{"formula": "amorphous InGaZnO4", "case": "O atom (bonded to 2 In and 1 Zn; 3.15 Å from the defect) at interstitial H (charge +1; as a hydroxyl; nearest metals Zn at 2.2 Å, Zn at 2.4 Å, Zn at 2.7 Å, In at 2.7 Å and In at 2.9 Å)", "xc": "LAK on r2SCAN geometries", "remark": "such values missed their lab check; a learned potential made the glass", "NQCC C_Q for ¹⁷O [MHz]": 2.80}